Relaxed structures from a DFT study of HNMe2 adsorbed on AlN(10-10), with one F on each top Al and one H on each top N

They can include metastable forms and reference structures, such as a clean host or a free molecule. Learned potentials proposed many of the starting structures, and made any amorphous part.

A slab (Al48C2F12H19N49), relaxed in r2SCAN+rVV10 with the first 60 atoms held:
130
Lattice="10.556 0 0 -4.6852 8.7729 0 0 0 33" pbc="T T F"
F 1.662 0.183 5
F 4.399 1.645 5
F 7.137 3.107 5
F -0.681 4.57 5
F 2.057 6.031 5
F 4.794 7.494 5
H 8.136 1.237 5.637
H 0.318 2.699 5.636
H 3.056 4.161 5.636
H 5.794 5.623 5.637
H -2.025 7.085 5.637
H 0.713 8.548 5.637
Al 1.38 0.71 6.552
N 8.307 0.917 6.597
Al 4.118 2.172 6.552
N 0.489 2.379 6.597
Al 6.856 3.635 6.552
N 3.227 3.841 6.597
Al -0.963 5.097 6.552
N 5.964 5.304 6.597
Al 1.775 6.559 6.552
N -1.854 6.766 6.597
Al 4.513 8.021 6.552
N 0.884 8.228 6.597
Al 6.636 0.751 7.45
Al -1.182 2.213 7.45
Al 1.556 3.675 7.45
Al 4.294 5.137 7.45
Al -3.524 6.599 7.45
Al -0.787 8.061 7.45
N 3.015 0.944 7.467
N 5.753 2.406 7.467
N -2.066 3.868 7.467
N 0.672 5.33 7.467
N 3.41 6.792 7.467
N -4.408 8.254 7.467
N 6.924 0.213 9.236
N -0.894 1.675 9.236
N 1.843 3.137 9.236
N 4.581 4.599 9.236
N -3.237 6.062 9.236
N -0.499 7.524 9.236
Al 0 0 9.25
Al 2.738 1.462 9.25
Al 5.476 2.924 9.25
Al -2.342 4.386 9.25
Al 0.395 5.848 9.25
Al 3.133 7.311 9.25
Al 5.278 0.001 10.14
Al 8.015 1.463 10.14
Al 0.197 2.925 10.14
Al 2.935 4.387 10.14
Al 5.673 5.849 10.14
Al -2.146 7.311 10.14
N 1.646 0.213 10.15
N 4.383 1.675 10.15
N 7.121 3.137 10.151
N -0.697 4.6 10.151
N 2.041 6.062 10.15
N 4.779 7.524 10.15
Al 1.37 0.731 11.938
N 8.291 0.943 11.928
Al 4.107 2.194 11.938
N 0.475 2.406 11.929
Al 6.844 3.657 11.94
N 3.213 3.869 11.928
Al -0.973 5.118 11.943
N 5.949 5.33 11.93
Al 1.761 6.579 11.943
N -1.867 6.792 11.93
Al 4.5 8.042 11.938
N 0.871 8.255 11.931
Al 6.647 0.731 12.831
N 3.019 0.942 12.837
Al 9.382 2.196 12.824
N 5.752 2.406 12.845
Al 1.565 3.662 12.825
N 8.487 3.869 12.84
Al 4.304 5.118 12.829
Al -3.512 6.577 12.831
N 3.409 6.793 12.845
Al -0.773 8.038 12.832
N 6.147 8.25 12.836
N 0.67 5.334 12.852
Al 10.542 0.02 14.615
N 6.924 0.215 14.619
Al 2.729 1.485 14.616
N 9.657 1.669 14.603
Al 5.466 2.946 14.628
N 1.852 3.14 14.603
Al -2.337 4.406 14.633
N 4.582 4.601 14.614
N -3.232 6.06 14.619
Al 3.119 7.331 14.628
N -0.497 7.521 14.619
Al 0.371 5.853 14.655
N 1.655 0.195 15.448
Al 8.028 1.45 15.523
N 4.396 1.65 15.48
Al 0.21 2.903 15.499
N 7.134 3.115 15.479
Al 2.945 4.369 15.521
N -0.685 4.559 15.492
Al 5.686 5.832 15.523
N 2.056 6.037 15.486
Al -2.137 7.303 15.52
N 4.792 7.5 15.479
Al 0.602 8.753 15.529
H 1.492 0.505 16.412
H 4.22 1.968 16.44
H 6.979 3.438 16.44
H 1.886 6.35 16.448
H 4.63 7.818 16.44
H -0.891 4.68 16.541
F 0.544 2.322 17.036
F 8.325 0.978 17.095
F 3.208 3.853 17.085
F 5.939 5.322 17.089
F -1.913 6.946 17.125
F 0.895 8.25 17.091
N -1.018 4.332 18.32
H 1.036 4.756 18.274
H -0.784 3.348 18.399
H -0.026 6.164 18.554
H 7.533 3.94 18.808
C 0.134 5.109 18.781
H -2.536 5.628 18.951
C -2.214 4.602 19.117
H 0.303 5.009 19.862
H -2.036 4.453 20.191
